HSE run on NaRa2O6Br (#225) finished: polycrystalline Poisson's ratio ν (Hill average) = 0.269, longitudinal acoustic velocity (polycrystalline average) = 4.389 km/s, aggregate shear-wave velocity VS = 2.468 km/s, Debye temperature ΘD from the average sound velocity = 335.0 K
GGA-PBEsol run on Zr2RhP (#38) finished: polycrystalline Poisson's ratio ν (Hill average) = 0.336, longitudinal acoustic velocity (polycrystalline average) = 5.743 km/s, aggregate shear-wave velocity VS = 2.856 km/s, Debye temperature ΘD from the average sound velocity = 369.3 K
GGA-PBEsol run on Ti3TaN (Pm-3m) finished: polycrystalline Poisson's ratio ν (Hill average) = 0.282, longitudinal acoustic velocity (polycrystalline average) = 6.365 km/s, aggregate shear-wave velocity VS = 3.505 km/s, Debye temperature ΘD from the average sound velocity = 481.8 K
AM05 run on Ag3BiSe4 (#215) finished: polycrystalline Poisson's ratio ν (Hill average) = 0.437, longitudinal acoustic velocity (polycrystalline average) = 3.075 km/s, aggregate shear-wave velocity VS = 1.030 km/s, Debye temperature ΘD from the average sound velocity = 114.2 K
LDA run on Cu3AsSe4 (#215) finished: polycrystalline Poisson's ratio ν (Hill average) = 0.380, longitudinal acoustic velocity (polycrystalline average) = 4.266 km/s, aggregate shear-wave velocity VS = 1.878 km/s, Debye temperature ΘD from the average sound velocity = 230.7 K; vs measured: Cu3AsSe4 (I-42m): longitudinal speed of sound 3.5 km/s (298 K, ultrasound), transverse speed of sound 2.1 km/s (298 K, ultrasound); Cu3AsSe4 (sphalerite, F-43m): Debye temperature 169 K
GGA-PBEsol run on YNbO4 (F-43m) finished: polycrystalline Poisson's ratio ν (Hill average) = 0.434, longitudinal acoustic velocity (polycrystalline average) = 6.083 km/s, aggregate shear-wave velocity VS = 2.082 km/s, Debye temperature ΘD from the average sound velocity = 222.6 K
GGA-PBEsol run on Sr2HfAlO6 (#225) finished: polycrystalline Poisson's ratio ν (Hill average) = 0.265, longitudinal acoustic velocity (polycrystalline average) = 6.702 km/s, aggregate shear-wave velocity VS = 3.788 km/s, Debye temperature ΘD from the average sound velocity = 544.6 K
HSE run on CaYIr4 (F-43m) finished: polycrystalline Poisson's ratio ν (Hill average) = 0.313, longitudinal acoustic velocity (polycrystalline average) = 4.729 km/s, aggregate shear-wave velocity VS = 2.467 km/s, Debye temperature ΘD from the average sound velocity = 315.5 K